Formula	Method	Remark	Initial work function before O2 adsorbs [eV]
O2/Re(0001) (θO = 1/4 ML)	r2SCAN (VASP)	may be unconverged	5.21
O2 on pristine Rh(111)	the mean of r2SCAN and BEEF-vdW	may be unconverged	5.24